With GGA-PBEsol, we obtain for bcc Mo symmetric tilt Σ9 (221)/[1-10] GB with Ti solute (Γ = 1/0.89 atoms/nm²) (remark: the same calculation in r2SCAN missed its lab check) a solute binding energy at the most stable site relative to a substitutional site in bulk Mo, negative if bound of -0.21 eV.